Calculated properties

## AuIr(SO4)2 (C2/m)
r²SCAN shifted to the HSE06 gap results
absorption threshold for vertical transitions at α = 1 μm⁻¹: 3.56 eV
computed offset of the absorption onset above the band gap: 0.34 eV
absorption threshold for vertical transitions at α = 10 μm⁻¹: 4.15 eV
absorption coefficient at 589 nm from direct transitions: 0.00 per μm
ideal solar cell efficiency for a 0.5 μm thick absorber with direct absorption only: 1.1 %

## RbLiHfF6 (P-31c)
r²SCAN shifted to the HSE06 gap results
absorption threshold for vertical transitions at α = 1 μm⁻¹: 9.66 eV
computed offset of the absorption onset above the band gap: 0.15 eV
absorption threshold for vertical transitions at α = 10 μm⁻¹: 10.07 eV
absorption coefficient at 589 nm from direct transitions: 0.00 per μm
ideal solar cell efficiency for a 0.5 μm thick absorber with direct absorption only: 0.0 %

## C12H8Cl2N2O4S (P-1)
r²SCAN+rVV10 shifted to the HSE06 gap results
absorption threshold for vertical transitions at α = 1 μm⁻¹: 3.26 eV
computed offset of the absorption onset above the band gap: 0.07 eV
absorption threshold for vertical transitions at α = 10 μm⁻¹: 4.21 eV
absorption coefficient at 589 nm from direct transitions: 0.00 per μm
ideal solar cell efficiency for a 0.5 μm thick absorber with direct absorption only: 1.3 %

## SrPbHf2O6 (Imm2)
r²SCAN shifted to the HSE06 gap+SOC results
absorption threshold for vertical transitions at α = 1 μm⁻¹: 4.36 eV
computed offset of the absorption onset above the band gap: 0.16 eV
absorption threshold for vertical transitions at α = 10 μm⁻¹: 4.48 eV
absorption coefficient at 589 nm from direct transitions: 0.00 per μm
ideal solar cell efficiency for a 0.5 μm thick absorber with direct absorption only: 0.0 %